compound & symmetry & functional & density of states within about 0.4 eV of the Fermi level [states/eV per atom] \\
\hline
W₂Mo₃N₅ & #187 & GGA-PBEsol & 0.568 \\
BaRhPtIn₂ & #129 & r²SCAN & 0.455 \\